Simulation summary

We ran DFT (r2SCAN) on a (10-11)-oriented trigonal CaZn₂N₂ surface (P-3m1, trigonal) and found that its surface formation energy is 0.94 J/m^2.
We ran DFT (r2SCAN) on a (001)-oriented monoclinic HgPdP₂O₇ surface (C2/c, monoclinic) and found that its surface formation energy is 0.57 J/m^2.
When a (011)-oriented triclinic Hg₃Cd₈MoTe₁₂ surface (P1, triclinic) is calculated with r²SCAN+rVV10 (remark: perhaps lowered by a distortion), the surface formation energy is 0.43 J/m^2.
When the (120) surface of P4Se4 (P21/c) is calculated with r²SCAN+rVV10, the surface formation energy is 0.20 J/m^2.
We ran DFT (r2SCAN) on a (201)-oriented tetragonal Gd₂Pt₂Cd surface (P4/mbm, tetragonal) and found that its surface formation energy is 1.06 J/m^2.
When the (111) surface of Ba4InI3 (P2/c) is calculated with r²SCAN+rVV10, the surface formation energy is 0.40 J/m^2.
When a (11-20)-oriented hexagonal YMgAu surface (P-62m, hexagonal) is calculated with DFT (r2SCAN), the surface formation energy is 1.11 J/m^2.
When a (21-31)-oriented rhombohedral SnGe₃Te₄ surface (R3m, rhombohedral) is calculated with r²SCAN+rVV10, the surface formation energy is 0.42 J/m^2.
We ran DFT (r2SCAN) on the (011) surface of Sr3Mg2In9 (Immm) and found that its surface formation energy is 0.61 J/m^2.
When the (10-11) surface of Pd6S (P-31c) is calculated with DFT (r2SCAN), the surface formation energy is 1.36 J/m^2.
We ran DFT (r2SCAN) on a (0001)-oriented rhombohedral Ta₆Fe₇ surface (R-3m, rhombohedral) and found that its surface formation energy is 2.90 J/m^2.
We ran r²SCAN+rVV10 on the (100) surface of defect chalcopyrite ZnGa2Se4 (I-4) and found that its surface formation energy is 0.66 J/m^2.
We ran DFT (r2SCAN) on the (001) surface of Ti5Al2Sn (I4/mmm) and found that its surface formation energy is 1.80 J/m^2.
We ran DFT (r2SCAN) on a (20-1)-oriented monoclinic Mn₃Ge₅Br₁₆ surface (Cm, monoclinic) (remark: perhaps lowered by a distortion) and found that its surface formation energy is 0.09 J/m^2.
When a (110)-oriented orthorhombic BaSr₄U₃O₁₄ surface (Cmce, orthorhombic) is calculated with DFT (r2SCAN), the surface formation energy is 1.03 J/m^2.
We ran DFT (r2SCAN) on a (0001)-oriented hexagonal Zr₅BBi₃ surface (P6₃/mcm, hexagonal) and found that its surface formation energy is 1.15 J/m^2.